First-principles data

compound	space group	functional	result
Ba2Fe2Rh2BiAs3	C2, monoclinic	GGA-PBEsol	lowest zone-centre optic mode frequency (negative when imaginary) 58.95 1/cm
YZn2Ge	P4/mmm	PET-OMAD-S (machine-learned potential)	E_form -0.44 eV per atom